First-principles data

compound; space group; system; functional; remark; result; measured
Ir3Ga2Al; P4/mmm; (101) surface, 8.6 Å film; PET-MAD-S 1.6 (machine-learned potential); -; surface energy 2.31 J/m2; -
CrP2 (chromium diphosphide); C2/m, No. 12; -; HSE03; -; calculated band gap 0.00 eV; -
AgCu7; -; (100) film, about 7 Å thick, with Rh for the outermost Ag; LDA; -; calculated band gap 0.00 eV; -
PdAgZnIn; F-43m; -; GGA-PBEsol; -; lowest optical phonon at the zone centre (negative if imaginary) 102.8 cm⁻¹; -
pyrite-type magnesium peroxide; -; zirconium substituting for magnesium (Zr_{Mg}), 1 of 8 replaced; HSE06; doubtful: it includes the strain energy of another functional's geometry; substitution energy -2.34 eV; -
In3AsSb2; P-4m2, No. 115; magnesium substituting for indium (Mg_{In}) (site 3 of 4), 1 of 12 replaced; r²SCAN; -; "lattice constant a 4.504 Å; lattice constant c 19.35 Å; mean distance from the doped site to its 4 nearest neighbours 2.733 Å; change in volume per atom -0.744 %"; -
Mg2InBi; Pmmn, No. 59; (100) surface plane, thickness t = 10.5 Å; HSE06; -; calculated band gap 0.00 eV; -
Cs3PS3; R3m, No. 160; neutral cesium self-interstitial (Cs_{i}), 56-atom cell, chemical potentials of the pure elements; PET-OMat-S (machine-learned potential); -; defect formation energy 0.97 eV; -
V5Ru6Si; Cmmm; -; MACE-MPA-0 (machine-learned potential); -; energy of formation -0.37 eV/atom; -
Sc2PtPd; Fm-3m; neutral Pd-on-Pt antisite, 32-atom cell, from the pure elements; r²SCAN+SOC; -; defect formation energy 0.86 eV; -
Pt5In2; Cccm, No. 66; (010) surface plane, thickness t = 12.2 Å; HSE06; doubtful: it includes the strain energy of another functional's geometry; surface energy 1.73 J/m2; -
Ag3PTe4; Pmn2_1, No. 31; (100) surface plane, thickness t = 8.6 Å; HSE06; -; calculated band gap 1.61 eV; -
AgCuGa2Te3Se; P1, No. 1; -; GGA-PBEsol; -; energy of formation -0.27 eV/atom; -
RbLi2InCl6; R-3, No. 148; (11-20) surface plane, thickness t = 6.4 Å; vdW-DF-C09; doubtful: it includes the strain energy of another functional's geometry; surface energy 0.30 J/m2; -
YAuSi; P6_3/mmc, No. 194; -; r²SCAN; -; density of states within about 0.4 eV of the Fermi level 0.388 states/eV per atom; -
InSnSb; P3m1, No. 156; (11-20) surface plane, thickness t = 8.6 Å; HISS+SOC; doubtful: it includes the strain energy of another functional's geometry; surface energy 0.38 J/m2; -
ScNiF5; C2/c, No. 15; neutral nickel vacancy (V_{Ni}), 28-site supercell; HSE06; "not the ground state; doubtful: the run may have ended in a false, metastable or unconverged electronic or spin state"; "calculated widest gap near the Fermi level 2.626 eV; calculated gap between filled and empty levels 1.304 eV; net spin moment of the cell 4 μB; largest spin moment on one atom 1.757 μB"; -
Pd2AsTe; P21/c; (010) surface, 12.9 Å film; GGA-PBEsol; -; work function 4.93 eV; -
WSTe; P6_3mc, No. 186; ultrathin sheet, 4-layer; PET-OMat-S+D3(BJ) (machine-learned potential); -; cleavage energy 0.66 J/m2; -
B-niobium pentoxide; C2/c, No. 15; -; r²SCANh; -; "calculated widest gap near the Fermi level 3.909 eV; calculated gap between filled and empty levels 3.909 eV"; Nb2O5 (U3O8 type): band gap = 3.3 eV
MnNiCl6; P-31m, No. 162; neutral chlorine self-interstitial (Cl_{i}), 24-site supercell; HSE06; -; "calculated widest gap near the Fermi level 1.860 eV; calculated gap between filled and empty levels 1.860 eV; net spin moment of the cell 16 μB; largest spin moment on one atom 3.859 μB"; -
Ti3Zn2O; P4_132, No. 213; (001) surface plane, thickness t = 5.1 Å; GGA-PBEsol; -; surface energy 2.23 J/m2; -
B20 cobalt monosilicide; P2_13, No. 198; beryllium substituting for silicon (Be_{Si}), 12.5% Be-doped; SOGGA; doubtful: the moment doesn't fit the electron count, so bands are partly filled on this k-mesh; "net spin moment of the cell 1.693 μB; largest spin moment on one atom 0.246 μB"; -
Cs5AuAs2; R-3m, No. 166; -; PET-OMAD-S (machine-learned potential); -; "shear modulus (Hill average) 6.53 GPa; Young's modulus (Hill average) 17.35 GPa; elastic constant C11 29.00 GPa; elastic constant C12 16.16 GPa; elastic constant C13 5.35 GPa; elastic constant C33 38.88 GPa"; -
Cd2SiO4 (cadmium orthosilicate); Fddd, No. 70; neutral cadmium antisite on the silicon site (Cd_{Si}), 28-site supercell; HSE06; -; "calculated widest gap near the Fermi level 1.695 eV; calculated gap between filled and empty levels 0.732 eV; net spin moment of the cell 2 μB; largest spin moment on one atom 0.405 μB"; -
Mo2RuAl5; P4/mmm, No. 123; palladium substituting for ruthenium (Pd_{Ru}), 1 of 4 replaced; GGA-PBEsol; -; "lattice constant a 3.801 Å; lattice constant c 8.167 Å; mean distance from the doped site to its 12 nearest neighbours 2.743 Å; change in volume per atom 0.550 %"; -
SnSiGe2; Imm2, No. 44; (010) surface plane, slab thickness 13.6 Å, H-passivated; HSE12; -; calculated smallest direct gap 0.746 eV; -
Fe3Co4NiB4; Cm, No. 8; manganese substituting for iron (Mn_{Fe}) (next to 4 B, 5 Co, 3 Fe and 3 Ni), 1 of 9 replaced; HSE06; -; "density of states within about 0.4 eV of the Fermi level 0.226 states/eV per atom; spin polarisation near the Fermi level 3.19 %; net spin moment of the cell 47.83 μB; largest spin moment on one atom 3.584 μB"; -
SnGeSe4; P2_1/m, No. 11; ultrathin sheet, 2-layer; rev-vdW-DF2; -; ionization energy 5.93 eV; -
NbW2Mo5; I4/mmm; neutral W vacancy, 32-atom cell, from the pure elements; r²SCAN; -; defect formation energy 4.03 eV; -
InGaSeTe; P6_3mc, No. 186; -; r²SCAN+D3(BJ); -; hole mass (harmonic mean over directions) 0.236 m_e; -
HfV2O6; C2/m, No. 12; antimony substituting for vanadium (Sb_{V}), 1 of 6 replaced; TPSSh; doubtful; calculated widest gap near the Fermi level 1.380 eV; -